formula & symmetry & method & B$_0$ [GPa] \\
\hline
Sc3Al2InN6 & Pmm2 & PBEsol & 215 \\
Si$_6$Ta$_2$Zr & C222 & MACE-MPA-0 (machine-learned potential) & 209 \\
Ga3Al2PAs4 & Cm & PET-OMAD-S (machine-learned potential) & 68 \\
N$_3$OV$_4$ & Pm-3m & PET-MAD-S 1.6 (machine-learned potential) & 284 \\
PbSSeSn & R3m & WC & 58 \\
SiSn & Pmma & GFN1-xTB (tight binding) & 70 \\
ordered Mg$_{0.5}$Cd$_{0.5}$GeP$_2$ & I-4 & vdW-DF-cx & 64 \\
C$_2$N$_4$NbTa$_4$W & Imm2 & PET-OMAD-S (machine-learned potential) & 302 \\
ordered In$_{0.5}$Al$_{0.5}$S$_{0.375}$Se$_{0.625}$ & Pm & PET-OMAD-S+D3(BJ) (machine-learned potential) & 36 \\
ordered Ta$_{0.5}$Nb$_{0.5}$P & Cm & PET-OMAD-S+D3(BJ) (machine-learned potential) & 205 \\
AsP$_5$Ta$_6$ & P-62m & PET-OMAD-S (machine-learned potential) & 193 \\
Ca$_2$CrO$_8$W & I-4m2 & PBE & 70 \\
ordered Al$_{0.375}$In$_{0.125}$Ga$_{0.5}$Sb & P1 & MACE-MPA-0 (machine-learned potential) & 49 \\
InAl4P2As3 & R3m & PET-MAD-S 1.6 (machine-learned potential) & 69 \\
ordered Ga$_{1.5}$Al$_{0.5}$AsBi & Cm & PBE & 47 \\
KO$_3$RbSn$_2$ & R-3m & PBEsol & 28 \\
RuNiGe2 & Pmn21 & PET-OMat-S (machine-learned potential) & 156 \\
ordered Al$_{0.75}$Ga$_{0.25}$H$_3$ & R-3m & PBE & 33 \\
MoN$_2$Zr & P-6m2 & PET-OMAD-S (machine-learned potential) & 277 \\
WIrO4 & P21/c & MACE-MPA-0 (machine-learned potential) & 234 \\
ordered Mg$_{0.5}$Hg$_{0.5}$Se$_{0.25}$Te$_{0.75}$ & Pm & PBEsol & 40 \\
ordered ZnTe$_{0.25}$S$_{0.25}$Se$_{0.5}$ & Cm & PET-OMAD-S (machine-learned potential) & 61 \\
CdHg$_5$S$_3$Se$_3$ & Pm & Stillinger-Weber (force field) & 59 \\
AgCs$_2$F$_6$Na & I4/mmm & PET-MAD-S 1.6 (machine-learned potential) & 35 \\
InLu$_2$O$_6$Sb & R3 & MACE-MPA-0+D3(BJ) (machine-learned potential) & 119 \\
SnGeSi4O12 & C2 & SevenNet-0 (machine-learned potential) & 31 \\
CGe$_7$ & Cm & PET-OMat-S (machine-learned potential) & 68 \\
ordered Si$_{1.5}$Sn$_{0.5}$C & P1 & PET-OMat-S (machine-learned potential) & 121 \\
ordered Zn$_2$Sn$_{0.5}$Si$_{0.5}$O$_4$ & F-43m & MACE-MPA-0+D3(BJ) (machine-learned potential) & 168 \\
In2PAs & P213 & GFN1-xTB (tight binding) & 65 \\
CoGeNiSi & Pmn2$_1$ & MACE-MPA-0 (machine-learned potential) & 161 \\
ordered Zn$_{0.125}$Cd$_{0.875}$S$_{0.5}$Se$_{0.375}$Te$_{0.125}$ & Pm & Stillinger-Weber (force field) & 58 \\